* one Nb adatom on H/Si(100)-(2×1) with H–Si–Si–H dimers, including any reaction with the surface: r2SCAN+rVV10 (remark: this method missed its lab check; an atom lies within the surface; it reacts with the surface, and a lower structure may well be missing) adatom binding energy E_b, free-atom reference (positive = bound) 4.08 eV